According to r²SCAN, Be$_2$K$_2$O$_3$ (I2$_1$3, no. 199) has a net magnetization of 0.00 Bohr magnetons per atom. According to r²SCAN, Ba$_2$Cd$_9$Li$_8$ (R$\bar{3}$m, no. 166) has a net magnetization of 0.05 Bohr magnetons per atom. According to r²SCAN+rVV10, BrCl$_2$CsSr (P4/mbm, no. 127) has a net magnetization of 0.00 Bohr magnetons per atom. According to r²SCAN+rVV10, CuF$_6$MnRb (C2/c, no. 15) has a net magnetization of 0.00 Bohr magnetons per atom. According to r²SCAN, Mn$_3$NiPt$_2$Sb$_3$ (Imm2, no. 44) has a net magnetization of 1.38 Bohr magnetons per atom. According to r²SCAN, Ir$_6$Mn$_6$Ta (Cmmm, no. 65) has a net magnetization of 0.02 Bohr magnetons per atom. According to r²SCAN, K3LiCr2O8 (P-3m1) has a net magnetization of 0.00 Bohr magnetons per atom. According to r²SCAN+rVV10, HKMnO (I2$_1$2$_1$2$_1$, no. 24) has a net magnetization of 0.00 Bohr magnetons per atom. At the r²SCAN level, Ca$_4$Co$_3$H$_{12}$ (Im$\bar{3}$m, no. 229) shows a net magnetization of 0.05 Bohr magnetons per atom. According to GGA-PBE, Cs2NaMnCl6 (P42/mnm) has a net magnetization of 0.40 Bohr magnetons per atom. At the r²SCAN+rVV10 level, Au$_2$Cs$_2$Se$_3$ (C2/c, no. 15) shows a net magnetization of 0.00 Bohr magnetons per atom. According to r²SCAN+U, CoCs$_2$F$_5$ (P4/mmm, no. 123) has a net magnetization of 0.00 Bohr magnetons per atom. According to GGA-PBE, Ba2ZnSb2 (Ibam) has a net magnetization of 0.00 Bohr magnetons per atom. At the r²SCAN level, LiRhAs (Pnma) shows a net magnetization of 0.00 Bohr magnetons per atom. According to GGA-PBE, CdPt$_2$Sr (Cmcm, no. 63) has a net magnetization of 0.00 Bohr magnetons per atom. According to r²SCAN, Ag$_6$GdNaO$_8$ (Pm$\bar{3}$, no. 200) (remark: the magnetic order is undecided) has a net magnetization of 0.44 Bohr magnetons per atom.